Simulation summary

formula, space group, system, theory, remark, result
AuPtCa4, -, "(001) film, about 11 Å thick, orientation given in the ordered crystal's axes, with europium in place of the outermost calcium", GGA-PBEsol, -, net moment 0.61 μB/atom
Ga2HgSe2 (010) surface, C2/m, t_film = 9.3 Å, TM, -, computed band gap 0.90 eV
BiRhMg2O6, R3, "neutral Bi_{i}, 40-atom supercell", r2SCAN meta-GGA, -, largest shift of a host atom 2.039 Å
RbCaCl3, R3c, "(11-20) surface, 3.8 Å film", HSE06 hybrid DFT, -, computed smallest direct gap 5.751 eV
Fe6YSi6, P6/mmm, "Ga_{Si} (site 2 of 3), 1/18 substitution", r2SCAN meta-GGA, -, lattice constant a 4.960 Å; lattice constant c 7.959 Å; mean distance from the doped site to its 6 nearest neighbours 2.483 Å; change in volume per atom 0.743 %
La7Bi3N2, I4/mmm, "In substituting for Bi (9-fold site), 1 in 6", HSE06 hybrid DFT, doubtful: it includes the strain energy of another functional's geometry, substitution energy 1.11 eV
SnCa2Te3, Immm, -, HSE06 hybrid DFT, -, volume 32.6 Å³/atom
Mg14GaSn, Amm2, "neutral H interstitial, 32-atom cell", LAK, -, density of states within about 0.4 eV of the Fermi level 0.347 states/eV per atom
Ti2Zr2C3 (010) surface, C2/m, t_film = 4.8 Å, PBEsol+DMFT, -, computed band gap 0.00 eV
SnPbLi2S2Se2, C2, "P_{S}, 1/8 substitution", r2SCAN meta-GGA, -, substitution energy 2.58 eV
ZnAgCr4Te2Se6, R3m, -, r2SCAN meta-GGA, -, energy of formation -0.66 eV/atom
Sn3O4, Pbam, -, HSE06 hybrid DFT, -, median energy of the optical transitions 6.325 eV